DFT results

Task: estimate the HSE06 hybrid DFT result for LaYPo2 [P4/mmm, #123] (remark: doubtful: the cell and its end members may not have kept one structure).
Answer: ΔE_mix vs. Fm-3m LaPo and Fm-3m YPo 27.57 meV/atom